MgCdHgS<sub>3</sub> (space group C222); rMS-RPBEl; energy of formation: -0.67 eV per atom
FePt<sub>3</sub>Ni<sub>2</sub> (space group P-1), C2/m order; LDA; net moment: 0.87 μB per atom
SiBiSe<sub>3</sub> (space group R-3); r2SCAN+D3(BJ) (remark: doubtful: two programs disagree under rev-vdW-DF2); calculated band gap: 1.06 eV
CuAlTe2 (space group I-42d), +1.5% biaxial strain in the (001) plane; r2SCAN; hole mass (harmonic mean over directions): 0.310 m_e; energy relative to the unstrained cell: 2.617 meV/atom; mean in-plane stress, positive in tension: 1.150 GPa